We ran LC-ωPBE-D3(BJ)/SMD//B3LYP-D4 on the germanium-silicon bond oxidation reaction between HO2⁻(aq) and Ge(OSiH3)2(SiH3)-SiH3 (cluster representation of SiGe with its native oxide on top) (3 further explicit waters, etchant at 1 mol/L, an alternative to the lowest path found, multistep oxidation) (remark: this method missed its lab check; rough, as a constrained structure stands in for a saddle; ωB97M-V's barriers for Ge and SiGe are far above those from measured etch rates) and found that its Gibbs free energy barrier at 25 °C (largest rise from the reactants or any preceding minimum) is 47.3 kJ/mol.

When Cu3Ti-type Cu3Sn (with the a axis shorter than b) is calculated with r2SCAN meta-GGA (remark: not checked against measurements), the electron-phonon mass enhancement parameter λ is 0.283, the transport e-ph coupling strength in the a direction, λtr,a is 0.282, the transport e-ph coupling strength in the b direction, λtr,b is 0.306, the transport electron-phonon coupling constant λtr along c is 0.322 and the ωln (log-averaged phonon frequency) is 12.4 meV.

We ran B3LYP-D4/C-PCM on the cleavage of the Sn–O bond of the tin silicate cluster model Sn(OH)3-OSi(OH)3 by OH⁻ in water (3 further explicit waters, etchant at 1 mol/L, hydrolysis) (remark: this method missed its lab check; rough, as its top isn't a saddle; the metal has fewer neighbors than in many solids, so may react far more easily than its film; the metal may hold too few waters; ωB97M-V's barriers on metals are below measured ones; forms with a further bridge, which can be much lower, were left out) and found that its ΔG at 25 °C from the lower to the upper of the two points defining the ωB97M-V barrier is 33.2 kJ/mol.

When a Ga atom (neighbours O at 1.83, 1.84 and 1.85 Å; H at 1.61 Å; nearest metal Ga at 2.91 Å; 1.61 Å from the defect) at an O vacancy holding one H (charge +1; as H on metal; the missing O was bonded to 3 Ga; nearest metals Ga at 1.7 Å, Ga at 1.9 Å, Ga at 2.1 Å, Ga at 3.3 Å and Ga at 3.4 Å) in amorphous-phase Ga2O3 is calculated with LAK on r²SCAN geometries (remark: such values missed their lab check; a learned potential made the glass), the ⁷¹Ga quadrupole coupling C_Q (eQV_zz/h) is 6.7 MHz and the electric field gradient asymmetry parameter is 0.48.

When polar orthorhombic (Pca2_1) ZrO2, Al on 3.12% of cation sites, Sc on 3.12% of cation sites, compensating O vacancies on 1.56% of O sites (stress-free, one quasi-random Zr30AlScO63 cell, uniform polarization reversal with oxygen crossing the cation planes, through Pbcm) is calculated with HSE06 on r²SCAN+rVV10 geometries (remark: not checked against measurements), the polarisation switching barrier is 147.4 meV per formula unit.

When a two-atom system of uncharged O and Ar in free space (lowest electronic state found, the interaction energy over the bare nuclei's repulsion) is calculated with scalar-relativistic r²SCAN (remark: not checked against measurements), the screening function of the repulsive pair potential at 1.4 Å is 0.00204, the screening function of the repulsive pair potential at 1.5 Å is 0.00159, the screening function of the repulsive pair potential at 1.6 Å is 0.00140, the screening function of the repulsive pair potential at 1.8 Å is 0.00148, the screening function of the repulsive pair potential at 2 Å is 0.000792 and the screening function of the repulsive pair potential at 2.2 Å is 0.000365.

When Mg-site Cr in rutile MgF2 is calculated with DD-RSH-CAM (remark: this charge state isn't settled), the nearest-neighbor Cr-F distance (charge state +2) is 1.78 angstrom, the Cr off-site displacement, q = +2 is 0.00 angstrom, the nearest-neighbor Cr-F distance (charge state +1) is 1.90 angstrom, the Cr off-site displacement, q = +1 is 0.00 angstrom, the nearest-neighbor Cr-F distance (charge state 0) is 2.00 angstrom and the Cr off-site displacement, q = 0 is 0.00 angstrom.

We ran r²SCAN+rVV10 on the reaction OH* + Si(OH)(OtBu)3 → C12H27O4Si* + H2O (Si(OH)(OtBu)3 = tris(tert-butoxy)(hydroxy)silane) on amorphous SiO2 surface with an OH density of 4.1 nm⁻² (1.45 nm² cell) (remark: one patch of a glass that a learned potential made; the slab has a lower form) and found that its dTS(H–O) of the bond formed in the reaction is 1.34 angstrom, its dTS(Si–O) of the bond formed in the reaction is 1.78 angstrom, its O–H separation at the saddle point for the bond that breaks is 1.12 angstrom, its Si–O separation at the saddle point for the bond that breaks is 1.85 angstrom and its lower bound on the imaginary frequency of the transition state is 803 cm^-1.

We ran r²SCAN on r²SCAN+rVV10 geometries on a surface Ir atom (bonded to H and 9 Ir; level with the adsorbate-free surface's top heavy atom; one of 4 alike) beside reacted SiH3(NEt2) (split into C4H10NSi (on Ir) and 3 × H (on Ir)) on bare Ir(111) slab (coverage 0.98 per nm²) (remark: other products may be lower) and found that its ground-state Bader charge of Ir is -0.04 e and its Ir Bader charge (core-hole state, incl. hole charge) is -0.19 e.

When initially unpassivated ruthenium (0001) surface with fluorine adsorbed to an areal density of 7.9 atoms/nm² (0.76 nm² cell) is calculated with RPBE//r²SCAN+rVV10 (remark: r2SCAN+rVV10 missed its lab check on level shifts), the work function (WF) is 6.44 eV and the ΔΦ relative to the unmodified surface is 1.65 eV.

We ran HSE06 hybrid DFT on an O vacancy near the interface of Al2O3 on cation-terminated In0.5Ga0.5As(001) (0.8 Å into the amorphous Al2O3 from interface 2, the lower cation-terminated (001) face of In0.5Ga0.5As against Al2O3, at a site bonded to 1 Al + 1 Ga + 1 In) (remark: one site in one model; a metastable level; includes a wider rearrangement of the stack; a lower structure may be missing; this method missed its lab check) and found that its energy of the +2/+1 transition level relative to the valence-band edge of In0.5Ga0.5As is 0.36 eV, its distance below the In0.5Ga0.5As CBM of the Fermi level at which charge states +2 and +1 have equal formation energy is 0.16 eV, its ε(+2/+1) − E_VBM, a-Al2O3 is 2.32 eV and its depth of the (+2/+1) defect level below the conduction band edge of amorphous Al2O3 is 3.12 eV.

When an interstitial O2 molecule in amorphous InGaZnO4 of low density (5.24 g/cm³) (Fermi level at the conduction band minimum, against O2 gas) is calculated with r2SCAN meta-GGA (remark: a learned potential made the glass; not checked against measurements, and a related check on crystals missed; without dispersion), the standard deviation of the defect formation energy over void-adjacent sites (q = 0) is 0.07 eV, the standard deviation of the defect formation energy over void-adjacent sites (q = -1) is 0.27 eV and the standard deviation of the defect formation energy over void-adjacent sites (q = -2) is 0.39 eV.

We ran optB88-vdW//rev-vdW-DF2 on CO(ads) → C(ads) + O(ads) on CoAl(110) with Al/Co termination (remark: the same calculation in rev-vdW-DF2 missed its lab check) and found that its activation energy from the adsorbed reactant is 1.94 eV and its transition-state energy referenced to the vapor-phase reactant is -0.29 eV.

When a free-standing 0.45 nm diameter [001] nanowire of Ru2Si (Pnma) (9 atoms per repeat, as Ru6Si3, 300 K, current along the wire) is calculated with PBEsol on rescaled r²SCAN geometries (remark: not checked against measurements; partly reconstructed from the ideal cut), the Sharvin conductance is 1.19 G₀, the G_ballistic/A is 0.586 ×10¹⁵ S/m², the ballistic conductance per unit area relative to bulk is 1.07, the (σ/τ)/(σ/τ)_bulk at equal constant τ is 0.986 and the majority-spin fraction of the ballistic conductance is 58 %.

When the reaction SiH2Cl2(g) → SiHCl2* + H* (dissociative adsorption; SiHCl2 goes to the Ge atom and H to the Si atom) at the two atoms of one dimer (bare Si and bare Ge) on otherwise hydrogen-terminated Si(001) 2x1 surface (2.36 nm² cell) is calculated with transition-state theory on r²SCAN+rVV10 (remark: this method missed its lab check on barriers), the log10 of the number of barrier crossings per second per free site from the gas at 1 Torr, 400 °C is 2.3, the log10 of the number of barrier crossings per second per free site from the gas at 1 Torr, 600 °C is 2.1, the log10 of the number of barrier crossings per second per free site from the gas at 1 Torr, 800 °C is 2.0, the log10 of the number of barrier crossings per second per free site from the gas at 1 Torr, 1000 °C is 2.0, the log10 of the rate constant in s⁻¹ from the adsorbed state at 400 °C is 10.8 and the log10 of the rate constant in s⁻¹ from the adsorbed state at 600 °C is 11.1.

When the gas-phase dissociation n-C3F7OCH3 → n-C3F7 + OCH3 (parent molecule: heptafluoropropyl methyl ether) is calculated with B2GP-PLYP-D3(BJ)//ωB97X-D3(BJ) (remark: not checked against measurements), the 0 K bond dissociation energy is 4.18 eV.